Computed values

VFeAs₂ (P2₁/m) / r²SCAN / mass density 6.99 g/cm³ / cohesive energy of the solid 4.12 eV atom⁻¹ / density of states at the Fermi energy 0.492 per eV per atom
Lu4In2Se7 (Cmmm) / r2SCAN+rVV10 / formation energy from the elements -1.68 eV atom⁻¹